Calculated properties

When an O vacancy with added 2 F near the interface of amorphous Al2O3 on amorphous SiO2 (0.6 Å into the amorphous Al2O3 from interface 1) is calculated with DFT (r2SCAN) (remark: one site in one model; not checked against measurements), the binding energy (positive if bound) relative to 2 separate atoms of interstitial F 4.7 Å into the amorphous SiO2 (Fermi level at mid-gap of amorphous Al2O3) is 5.29 eV and the binding energy (positive if bound) relative to 2 separate atoms of interstitial F 4.7 Å into the amorphous SiO2 (Fermi level at the CBM of amorphous Al2O3) is 0.92 eV.